DFT results

amorphous InGaO_x (In/Ga = 3/1), H atom (neighbours In at 1.90 Å (which has 5 O), In at 2.38 Å (5 O); nearest O at 2.44 and 2.46 Å; H at 1.48 Å) at two interstitial H from a split H2 (charge 0; as one H on metal and a hydroxyl; the metals nearest to either H are In at 1.9 Å, In at 2.4 Å, Ga at 2.4 Å, In at 2.5 Å and In at 2.9 Å) by r2SCAN meta-GGA (remark: such values missed their lab check, which had only other elements; a learned potential made the glass) -> quadrupole coupling C_Q of ²H 0.034 MHz, field-gradient asymmetry η 0.50
amorphous InGaO_x (In/Ga = 1/1), H atom (neighbours Ga at 1.58 Å (which has 3 O), In at 2.22 Å (5 O); nearest O at 2.78 and 2.81 Å) at an O vacancy holding two H (charge +2; as one H on metal and a hydroxyl; the missing O was bonded to 2 In and 1 Ga; nearest metals Ga at 1.8 Å, In at 2.3 Å, In at 2.9 Å, In at 3.7 Å and Ga at 3.7 Å) by LAK on r2SCAN geometries (remark: such values missed their lab check, which had only other elements; a learned potential made the glass) -> quadrupole coupling C_Q of ²H 0.079 MHz, field-gradient asymmetry η 0.15
amorphous phase of In-Ga-Zn-O with 2:1:3 cation stoichiometry, H atom (neighbours Zn at 1.75 Å (which has 3 O), In at 1.88 Å (4 O); nearest O at 2.90 and 2.90 Å) at interstitial H (charge -1; as H on metal; nearest metals Zn at 1.7 Å, In at 1.9 Å, Zn at 2.9 Å, Zn at 3.4 Å and Ga at 3.5 Å) by HSE06 on r2SCAN geometries (remark: such values missed their lab check, which had only other elements; a learned potential made the glass; usually not the lowest form at this charge; includes a lasting rearrangement of the glass) -> quadrupole coupling C_Q of ²H 0.063 MHz, field-gradient asymmetry η 0.22
amorphous phase of In-Ga-Zn-O with 1:3:6 cation stoichiometry, H atom (neighbours Zn at 1.64 Å (which has 3 O), Zn at 1.69 Å (3 O); nearest O at 2.87 and 2.89 Å) at an O vacancy holding one H (charge +1; as H on metal; the missing O was bonded to 4 Zn; nearest metals Zn at 1.8 Å, Zn at 2.1 Å, Zn at 2.7 Å, Zn at 2.8 Å and Ga at 3.5 Å) by HSE06 on r2SCAN geometries (remark: such values missed their lab check, which had only other elements; a learned potential made the glass) -> quadrupole coupling C_Q of ²H 0.067 MHz, field-gradient asymmetry η 0.44
amorphous GaZnO_x (Ga/Zn = 1/5), H atom (neighbours Zn at 1.68 Å (which has 3 O), Zn at 1.73 Å (3 O); nearest O at 2.53 and 2.75 Å) at an O vacancy holding one H (charge -1; as H on metal; the missing O was bonded to 4 Zn; nearest metals Zn at 1.6 Å, Zn at 1.7 Å, Zn at 1.7 Å, Zn at 2.2 Å and Zn at 3.5 Å) by r2SCAN meta-GGA (remark: such values missed their lab check, which had only other elements; a learned potential made the glass; metals trap two of the electrons, and in HSE06 such forms are almost never as stable as charge +1) -> quadrupole coupling C_Q of ²H -0.039 MHz, field-gradient asymmetry η 0.65